Computed values

gaseous GeH2Br2⁻ (doublet, anion of: dibromogermane) was studied in ωB97X-D3(BJ), where its zero-point energy correction equals 0.433 eV, its lowest harmonic vibrational wavenumber equals 76 1/cm and its highest harmonic frequency ω_max equals 2077 1/cm.

Within ωB97X-D3(BJ), gaseous ScCl3(AsH3)⁺ (doublet, cation of: (arsine)trichloroscandium) is found to have a zero-point energy correction of 0.798 eV, a lowest harmonic vibrational wavenumber of 42 1/cm and a highest harmonic frequency ω_max of 2401 1/cm.

gaseous Mo(PhEt)(CO)3⁻ (doublet, anion of: tricarbonyl(ethylbenzene)molybdenum) was studied in ωB97X-D3(BJ), where its zero-point energy correction equals 4.917 eV.

Within ωB97X-D3(BJ), gaseous Cr(CO)5⁻ (doublet, anion of: pentacarbonylchromium) is found to have a zero-point energy correction of 1.135 eV.

gaseous Si(O)Me⁻ (singlet, anion of: methyloxosilicon) was studied in ωB97X-D3(BJ), where its zero-point energy correction equals 1.019 eV and its highest harmonic frequency ω_max equals 3087 1/cm.

Within ωB97X-D3(BJ), gaseous CaBr⁻ (singlet, anion of: calcium monobromide) is found to have a zero-point energy correction of 0.016 eV and a harmonic vibrational frequency of 250 1/cm.

gaseous GeCl4(PMe3)⁻ (doublet, anion of: tetrachloro(trimethylphosphine)germanium) was studied in ωB97X-D3(BJ), where its zero-point energy correction equals 3.237 eV.

Within ωB97X-D3(BJ), gaseous Si2H4 (name: disilene) is found to have a zero-point energy correction of 0.862 eV, a lowest harmonic vibrational wavenumber of 134 1/cm and a highest harmonic frequency ω_max of 2311 1/cm.

gaseous AsH(NH2) (name: amidohydridoarsenic) was studied in ωB97X-D3(BJ), where its zero-point energy correction equals 0.891 eV, its lowest harmonic vibrational wavenumber equals 353 1/cm and its highest harmonic frequency ω_max equals 3712 1/cm.

Within ωB97X-D3(BJ), gaseous Ti(NCO)(OMe)3⁻ (doublet, anion of: (isocyanato)trimethoxotitanium) is found to have a zero-point energy correction of 3.694 eV.

gaseous COS (name: carbonyl sulfide) was studied in ωB97X-D3(BJ), where its zero-point energy correction equals 0.257 eV.

gaseous MnOBr⁻ (sextet, anion of: bromooxomanganese) was studied in ωB97X-D3(BJ), where its zero-point energy correction equals 0.079 eV.

Within ωB97X-D3(BJ), gaseous ZrF2(OH) (name: difluoro(hydroxo)zirconium) is found to have a zero-point energy correction of 0.436 eV, a lowest harmonic vibrational wavenumber of 59 1/cm and a highest harmonic frequency ω_max of 4006 1/cm.

Within ωB97X-D3(BJ), gaseous SiH2(NHtBu) (name: (tert-butylamido)dihydridosilicon) is found to have a zero-point energy correction of 4.224 eV.

Within ωB97X-D3(BJ), gaseous SiMe3Et (name: ethyltrimethylsilane) is found to have a zero-point energy correction of 4.824 eV.

Within ωB97X-D3(BJ), gaseous PMe2 (name: dimethylphosphorus) is found to have a zero-point energy correction of 2.019 eV.

Within ωB97X-D3(BJ), gaseous TaCl4(OAc)⁺ (doublet, cation of: (acetato)tetrachlorotantalum) is found to have a zero-point energy correction of 1.555 eV.

gaseous HfCp2(NH2)2⁺ (doublet, cation of: diamidobis(cyclopentadienyl)hafnium) was studied in ωB97X-D3(BJ), where its zero-point energy correction equals 6.042 eV.

gaseous RhCp(C2H4) (name: (cyclopentadienyl)(ethylene)rhodium) was studied in ωB97X-D3(BJ), where its zero-point energy correction equals 3.773 eV.

gaseous Mn(allyl)2 (name: bis(allyl)manganese) was studied in ωB97X-D3(BJ) (remark: a ground state's spin is unsure), where its zero-point energy correction equals 3.810 eV.

gaseous Mo(NtBu)2(NH2)2 (name: diamidobis(tert-butylimido)molybdenum) was studied in ωB97X-D3(BJ), where its zero-point energy correction equals 8.325 eV.

gaseous Si(CF3)Cl3⁻ (doublet, anion of: trichloro(trifluoromethyl)silane) was studied in ωB97X-D3(BJ), where its zero-point energy correction equals 0.499 eV, its lowest harmonic vibrational wavenumber equals 46 1/cm and its highest harmonic frequency ω_max equals 1213 1/cm.

gaseous AlMe(SiMe3)⁻ (singlet, anion of: methyl(trimethylsilyl)aluminium) was studied in ωB97X-D3(BJ), where its zero-point energy correction equals 3.948 eV.

gaseous Nb(NH2)3⁻ (quartet, anion of: triamidoniobium) was studied in ωB97X-D3(BJ) (remark: a ground state's spin is unsure), where its zero-point energy correction equals 1.941 eV.

gaseous GeCl2Br (name: bromodichlorogermyl radical) was studied in ωB97X-D3(BJ), where its zero-point energy correction equals 0.097 eV.

Within ωB97X-D3(BJ), gaseous TiF4(AsH3)⁻ (doublet, anion of: (arsine)tetrafluorotitanium) is found to have a zero-point energy correction of 0.852 eV.

Within ωB97X-D3(BJ), gaseous GaCl2(NMe2)⁺ (doublet, cation of: dichloro(dimethylamido)gallium) is found to have a zero-point energy correction of 2.281 eV.

Within ωB97X-D3(BJ), gaseous ZnEt(OEt)⁺ (doublet, cation of: ethoxo(ethyl)zinc) is found to have a zero-point energy correction of 3.595 eV.

Within ωB97X-D3(BJ), gaseous SnHF⁻ (doublet, anion of: fluorohydridotin) is found to have a zero-point energy correction of 0.161 eV.

gaseous SiCl2(NH2)2 (name: diaminodichlorosilane) was studied in ωB97X-D3(BJ), where its zero-point energy correction equals 1.557 eV.

Within ωB97X-D3(BJ), gaseous TiI⁺ (triplet, cation of: titanium monoiodide) is found to have a zero-point energy correction of 0.020 eV and a harmonic vibrational frequency of 329 1/cm.

Within ωB97X-D3(BJ), gaseous MeCp⁺ (triplet, cation of: methylcyclopentadienyl radical) (remark: a ground state's spin is unsure) is found to have a zero-point energy correction of 2.964 eV.